Calculated properties

r²SCAN predicts that Zr2V3Mo in R-3m has a number of electrons in occupied 4d states per Zr atom of 3.1, a DOS-weighted average of E − EF over occupied Zr 4d states of -1.31 eV, a number of electrons in occupied 3d states per V atom of 3.9, a DOS-weighted average of E − EF over occupied V 3d states of -1.20 eV, a number of electrons in occupied 4d states per Mo atom of 5.6 and a DOS-weighted average of E − EF over occupied Mo 4d states of -1.86 eV.
r2SCAN+rVV10 predicts that BiCuSr in No. 194 has a number of electrons in occupied 3d states per Cu atom of 9.9, a DOS-weighted average of E − EF over occupied Cu 3d states of -3.38 eV, a number of electrons in occupied 6s states per Bi atom of 1.8, a DOS-weighted average of E − EF over occupied Bi 6s states of -11.63 eV, a number of electrons in occupied 6p states per Bi atom of 4.6 and a DOS-weighted average of E − EF over occupied Bi 6p states of -3.03 eV.
r2SCAN+rVV10 predicts that AgAlSeTe in No. 24 has a number of electrons in occupied 4d states per Ag atom of 9.9, a normalized first moment of the occupied Ag 4d projected density of states about the VBM of -3.29 eV, a number of electrons in occupied 3p states per Al atom of 1.7, a number of electrons in occupied 5s states per Te atom of 1.7, a normalized first moment of the occupied Te 5s projected density of states about the VBM of -11.06 eV and a number of electrons in occupied 5p states per Te atom of 4.6.
r²SCAN gives CoFe4V5 in No. 123 a number of electrons in occupied 3d states per V atom of 3.9, a DOS-weighted average of E − EF over occupied V 3d states of -2.33 eV, a number of electrons in occupied 3d states per Fe atom of 6.7, a DOS-weighted average of E − EF over occupied Fe 3d states of -2.95 eV, a number of electrons in occupied 3d states per Co atom of 7.7 and a DOS-weighted average of E − EF over occupied Co 3d states of -2.59 eV.
r2SCAN+U gives Cr2Ge4MgO12 in No. 5 a number of electrons in occupied 3d states per Cr atom of 4.0, a normalized first moment of the occupied Cr 3d projected density of states about the VBM of -2.23 eV, a number of electrons in occupied 4s states per Ge atom of 0.5, a normalized first moment of the occupied Ge 4s projected density of states about the VBM of -8.33 eV, a number of electrons in occupied 4p states per Ge atom of 1.0 and a normalized first moment of the occupied Ge 4p projected density of states about the VBM of -5.19 eV.
r2SCAN+rVV10 gives C10H12N4O5S in No. 1 a number of electrons in occupied 2p states per C atom of 2.3, a normalized first moment of the occupied C 2p projected density of states about the VBM of -5.97 eV, a number of electrons in occupied 1s states per H atom of 0.6, a normalized first moment of the occupied H 1s projected density of states about the VBM of -6.23 eV, a number of electrons in occupied 2p states per O atom of 4.6 and a normalized first moment of the occupied O 2p projected density of states about the VBM of -4.04 eV.
r²SCAN predicts that zinc tetrafluoroberyllate in No. 82 has a number of electrons in occupied 3d states per Zn atom of 10, a normalized first moment of the occupied Zn 3d projected density of states about the VBM of -2.21 eV, a number of electrons in occupied 2p states per F atom of 5.7 and a normalized first moment of the occupied F 2p projected density of states about the VBM of -1.93 eV.
r2SCAN+rVV10 gives BiTeI in P3m1 a number of electrons in occupied 6s states per Bi atom of 2.0, a normalized first moment of the occupied Bi 6s projected density of states about the VBM of -10.46 eV, a number of electrons in occupied 6p states per Bi atom of 2.5, a number of electrons in occupied 5s states per Te atom of 1.9, a normalized first moment of the occupied Te 5s projected density of states about the VBM of -10.36 eV and a number of electrons in occupied 5p states per Te atom of 4.3.
r2SCAN+U+rVV10 predicts that C4H12N2O10P2V2 in P21/c has a number of electrons in occupied 2p states per C atom of 2.8, a normalized first moment of the occupied C 2p projected density of states about the VBM of -6.54 eV, a number of electrons in occupied 3p states per P atom of 1.0, a normalized first moment of the occupied P 3p projected density of states about the VBM of -6.71 eV, a number of electrons in occupied 2p states per O atom of 5.0 and a normalized first moment of the occupied O 2p projected density of states about the VBM of -4.25 eV.
r2SCAN+rVV10 predicts that Cs3Er2PmS6 in No. 12 has a number of electrons in occupied 5p states per Cs atom of 5.9, a normalized first moment of the occupied Cs 5p projected density of states about the VBM of -7.99 eV, a number of electrons in occupied 5d states per Pm atom of 1.8, a number of electrons in occupied 5d states per Er atom of 1.8, a number of electrons in occupied 3p states per S atom of 4.9 and a normalized first moment of the occupied S 3p projected density of states about the VBM of -1.37 eV.
r²SCAN predicts that Al4GdMo2 in No. 139 has a number of electrons in occupied 3p states per Al atom of 2.1 and a DOS-weighted average of E − EF over occupied Al 3p states of -3.14 eV.
r²SCAN predicts that FeGe3V12 in No. 47 has a number of electrons in occupied 4p states per Ge atom of 3.3 and a DOS-weighted average of E − EF over occupied Ge 4p states of -3.76 eV.
r2SCAN+rVV10 predicts that SnCl4·5H2O in No. 15 has a number of electrons in occupied 5s states per Sn atom of 0.9, a normalized first moment of the occupied Sn 5s projected density of states about the VBM of -7.62 eV, a number of electrons in occupied 5p states per Sn atom of 1.1, a normalized first moment of the occupied Sn 5p projected density of states about the VBM of -3.26 eV, a number of electrons in occupied 2p states per O atom of 5.0 and a normalized first moment of the occupied O 2p projected density of states about the VBM of -3.75 eV.
r²SCAN predicts that Ir3Mo2V in No. 47 has a number of electrons in occupied 3d states per V atom of 3.8, a DOS-weighted average of E − EF over occupied V 3d states of -1.95 eV, a number of electrons in occupied 4d states per Mo atom of 5.2, a DOS-weighted average of E − EF over occupied Mo 4d states of -3.02 eV, a number of electrons in occupied 5d states per Ir atom of 7.8 and a DOS-weighted average of E − EF over occupied Ir 5d states of -3.50 eV.
r²SCAN gives Y5Al3C4 in P4/mbm a number of electrons in occupied 4d states per Y atom of 1.9, a number of electrons in occupied 3p states per Al atom of 2.0, a number of electrons in occupied 2p states per C atom of 3.5 and a DOS-weighted average of E − EF over occupied C 2p states of -2.57 eV.
r²SCAN predicts that Ir4ScSr in No. 216 has a number of electrons in occupied 3d states per Sc atom of 1.8, a DOS-weighted average of E − EF over occupied Sc 3d states of -2.42 eV, a number of electrons in occupied 5d states per Ir atom of 8.1 and a DOS-weighted average of E − EF over occupied Ir 5d states of -2.86 eV.